Simulation summary

crystal  symmetry  system  functional  remark  result
Na2TlFeO4  P2/m  Va_O^0 defect (6-fold site), 32-atom simulation cell  PBEsol  -  total spin magnetic moment of the cell 0.000 Bohr magnetons; maximum atom-resolved spin moment 3.663 Bohr magnetons
ordered Sc0.75Al0.25N  Pmmn  Ti_Sc defect (site 1 of 3), doped with 8.33% titanium  r2SCAN  -  lattice constant a 3.085 Å; unit cell dimension b 4.438 Å; unit cell dimension c 12.37 Å; average distance from the dopant site to its 6 nearest neighbors 2.137 Å; lattice volume change on a per-atom basis -1.384 %
Pd2CuAl4  P4/mmm  Ga_Al defect, substitution level 1/16  PBEsol  -  substitution energy 0.36 eV
Cd5ZnS5Se  R3  Br substituting for S (site 3 of 3), 1 in 10  r2SCAN  -  substitution energy 1.09 eV
PtAg2  P2/m  -  r2SCAN+SOC  -  density of electronic states g(E) within roughly 0.4 eV on either side of the Fermi level 0.396 states/eV per atom
Mn3Pt  Pm-3m  (311) surface, 6.5 Å film  HSE06  doubtful: the result may owe much to the strain of another method's geometry  total magnetic moment per atom 3.25 Bohr magnetons per atom
LaPt3B  Pm  -  r2SCAN+SOC  -  density of electronic states g(E) within roughly 0.4 eV on either side of the Fermi level 0.173 states/eV per atom
Cs2LiCrI6  P-3m1  Te substituting for I, 1 in 18  PBEsol  -  total spin magnetic moment of the cell 8 Bohr magnetons; maximum atom-resolved spin moment 3.021 Bohr magnetons